According to r2SCAN+rVV10, the reaction WCl4* → WCl3* + Cl* (further dissociation; following WCl5 → WCl4* + Cl*; the grafted W is bonded to seven Cu of the surface) on bare Cu(111) (0.88 nm² cell) has a d(W–Cl) at the TS (bond cleaved) of 3.50 Å and a lower bound on the imaginary frequency of the transition state of 23 cm^-1.